At the r2SCAN + one-dimensional multiphonon theory with HSE06 coupling level, a Mo substitutional on Ti in rutile O2Ti (space group P42/mnm) (total magnetic moment 2 μB for q = 0 and 3 μB for q = -1, metastable configuration at q = 0) (remark: the carrier changes its orbital on the way; depends on the cell's size; other routes probably dominate; such values missed their lab check badly, and real capture can be far faster) shows a direct multiphonon capture cross-section at 300 K (electron capture at charge 0) of 2.9e-18 cm². At the rev-vdW-DF2 level, an ordered monolayer of the sulfonic acid C12H26O3S (R-SO3H → RSO3* + ½ H2, R = dodecyl) on pristine Ag(111) (molecular coverage 3.97 nm⁻², 2 per periodic cell) (remark: not checked against measurements) shows a reaction energy per molecule (from the uncoated surface and the gas, negative if favourable) of -1.72 eV, a reaction energy per area (from the uncoated surface and the gas, negative if favourable) of -6.8 eV/nm² and a work function of the uncoated surface of 4.80 eV. According to DD-PBE0 on HSE06 geometries, the complex formed by a Ge substitutional on Si and a K interstitial defect in alpha-quartz O2Si (charge 0, spin 1/2, about C1 symmetry, nucleus: O with 1 Si at 1.60 Å, 1 Ge at 1.83 Å and 1 K at 2.88 Å, 1.83 Å from the atom with the most spin) (remark: this charge is never the stable one) has an isotropic ¹⁷O hyperfine coupling a of -17.4 MHz, an axial ¹⁷O hyperfine coupling b (A∥ = a + 2b) of -3.74 MHz, a quadrupole coupling eQVzz/h of ¹⁷O of -5.81 MHz and a net spin on the atom (in its Voronoi cell) of 0.020 electrons. According to optB88-vdW//rev-vdW-DF2, the reaction BH3* → BH2* + H* on Rh(111) precovered with 11.9 F per nm² (1.01 nm² cell) (remark: not checked against measurements) has a reaction energy (each species adsorbed separately) of 0.24 eV. According to r2SCAN ΔSCF on r2SCAN+rVV10 geometries, an O atom (bonded to C; O-C 1.14 Å; one of 4 alike) of intact adsorbed dicobalt hexacarbonyl tert-butylacetylene on Ir(111), with a quarter layer of O in fcc hollows (2×2) (coverage 0.98 per nm²) (remark: not checked against measurements; at best metastable, as a reacted form is lower; a charge-transfer final state, so the main line may lie higher) has a core-level O 1s binding-energy shift (relative to O bonded to C in gaseous CCTBA, after adding the adsorbate-free surface's work function) of -0.90 eV and a final-state (screening) part of the O 1s shift (relative to O bonded to C in gaseous CCTBA, after adding the adsorbate-free surface's work function) of -1.87 eV. According to binary-encounter-Bethe (BEB) theory on G0W0 levels//ωB97X-D3(BJ), gaseous ZnEt2(SMe2) (name: (dimethyl sulfide)diethylzinc) (remark: this method missed its lab check) has a peak total electron-impact ionization cross section of 25.4 Å². According to LAK with a full core hole on r2SCAN geometries, an O atom (neighbours Zn at 1.96 Å (which has 4 O), In at 2.03 Å (4 O), In at 2.07 Å (5 O)) in amorphous multicomponent oxide with In, Ga and Zn cations in a mole ratio of 1:1:2 (undefected host, quenched structure no. 8, broadening width 1 eV, energies corrected to reproduce the experimental peak in ZnO) (remark: such values missed their lab check; a learned potential made the glass) has an onset of the O K-edge absorption (where the cross-section reaches 0.25 Mb) of 530.72 eV, a centroid of the O K-edge absorption (over 528 to 548 eV) of 538.25 eV, a peak energy of the O K-edge absorption (1st of 3 peaks) of 532.6 eV, a peak energy of the O K-edge absorption (2nd of 3 peaks) of 538.2 eV and a peak energy of the O K-edge absorption (3rd of 3 peaks) of 545.2 eV. According to HSE06-D3(BJ) on r2SCAN+rVV10 geometries, a parallel bilayer of CdI2-type ZnCl2 in AbC CaB stacking (site order: bottom to top, uppercase = anion) (remark: not checked against measurements; sensitive to the layer spacing, which this method didn't relax) has an energy relative to AbC AbC stacking of 51.20 meV per unit cell. According to GGA-PBEsol, Pd on Al's site in wurtzite AlN (space group P63mc) (charge -3) (remark: from a small supercell, whose images affect the defect strongly) has a distance from Pd to N (the nearest N) of 2.17 Å, a distance from Pd to N (the 2nd nearest N) of 2.20 Å and a distance from Pd to N (the 3rd to 4th nearest N) of 2.34 Å. According to HSE06 on r2SCAN geometries, an O atom (bonded to 1 In and 2 Ga; 3.03 Å from the defect) at interstitial H (charge +1; as a hydroxyl; nearest metals Ga at 2.5 Å, Ga at 2.6 Å, In at 2.8 Å, Ga at 2.8 Å and In at 2.9 Å) in non-crystalline In-Ga oxide of metal composition In:Ga = 1:5 (remark: such values missed their lab check; a learned potential made the glass) has a quadrupole coupling C_Q of ¹⁷O of 5.69 MHz. According to PBEsol on HSE06 geometries, the complex formed by a Ba substitutional on Hf and a W substitutional on Hf in monoclinic HfO2 (space group P21/c) (charge -1, spin 1/2, about C1 symmetry, nucleus: W with 6 O at 1.76 to 2.11 Å, part of the defect and with the most spin) has a net spin on the atom (in its Voronoi cell) of 0.707 electrons. At the HSE06 on r2SCAN geometries level, an In atom (bonded to 6 O; 3.11 Å from the defect) at interstitial H (charge -1; as H on metal; nearest metals In at 1.7 Å, In at 2.5 Å, In at 3.1 Å, In at 3.3 Å and In at 3.4 Å) in non-crystalline In-Zn oxide of metal composition In:Zn = 5:1 (remark: such values missed their lab check, which had only other elements; a learned potential made the glass; usually not the lowest form at this charge; includes a lasting rearrangement of the glass) shows a quadrupole coupling C_Q of ¹¹⁵In of -351 MHz. According to r2SCAN on HSE06 geometries, Hf on In's site next to interstitial O in bixbyite In2O3 (space group Ia-3) (charge 0, spin 1/2, on the In site with 6 O at a mean 2.19 Å, about C1 symmetry, nucleus: Hf with 7 O at 2.01 to 2.21 Å, part of the defect, 2.01 Å from the atom with the most spin) (remark: this charge is never the stable one; the isotropic part lacks core polarization) has an isotropic ¹⁷⁷Hf hyperfine coupling a of -22.1 MHz and an axial ¹⁷⁷Hf hyperfine coupling b (A∥ = a + 2b) of -0.66 MHz. At the harmonic transition-state theory on RPBE//rev-vdW-DF2 level, the reaction ZrCpCl3* + H* → ZrCpCl2* + HCl* on Al-terminated D023-ZrAl3(110) (remark: the path's real top is probably higher; only an estimate, as no saddle converged) shows a log10 of the forward rate constant in s⁻¹ (200 °C, per site at unit coverages) of -0.5, a log10 of the forward rate constant in s⁻¹ (300 °C, per site at unit coverages) of 1.9, a log10 of the forward rate constant in s⁻¹ (400 °C, per site at unit coverages) of 3.6 and a log10 of the backward rate constant in s⁻¹ (300 °C, per site at unit coverages) of 9.0. According to r2SCAN+rVV10, a free-standing HfO2 slab (parent phase: monoclinic P21/c, orientation: (001), cation layers: 6) (2×1 cell, bare faces, 1 aluminum in place of hafnium and 1 fluorine in place of oxygen per 53 Å² cell, dopants in the middle layers) (remark: not checked against measurements; the k-mesh can miss a band edge) has an ionisation energy (mean of both faces) of 7.41 eV, an electron affinity (mean of both faces) of 3.23 eV and a calculated band gap (counting any surface states) of 4.18 eV. According to HSE06-D3(BJ)//r2SCAN+rVV10, the etch step Cl2(g) → Cl (held as an anion, near the surface but with no covalent bond to it) + Cl (on the site's neighbour Si), with the surface's Si-Si parted, and Si-H formed (the first reaction of Cl2 near the Si-Si chain bond of (*Si)(*SiH)2SiH) on Si(110):H (1 H per top Si) (simulation cell of 1.25 nm²) (remark: its k-points omit Γ, so the gap may be too wide) has a calculated gap of the thin slab with its surface states (before the step) of 2.51 eV, a highest occupied level of the slab (before the step, relative to vacuum) of -5.54 eV, a lowest unoccupied level of the slab (before the step, relative to vacuum) of -3.03 eV and a calculated gap of the thin slab with its surface states (at the transition state) of 1.65 eV.